Simulation summary

RbAgO (P4/nmm)
functional: MACE-MPA-0 (machine-learned potential)
ΔH_f: -0.4 eV per atom

orthorhombic perovskite barium titanium oxide, +4.5% uniaxial strain parallel to [100]
functional: GW (G₀W₀@PBE)
computed minimum direct energy gap: 3.937 eV
measured: unstrained BaTiO3 (tetragonal, P4mm): smallest direct gap = 3.13 eV (single crystal, 298 K, from k^2 extrapolation, optical absorption edge)

WMo2SnTe8, sheet, +0.75% uniaxial strain in its plane, at right angles to a shortest lattice vector
functional: PBE+D3(BJ)
remark: doubtful
vacuum work function: 4.5 eV

β-indium(II) selenide, biaxially strained by -1.5% in the (0001) plane
functional: PBE+D3
softest optical mode frequency at q = 0 (negative if unstable): 12.14 cm-1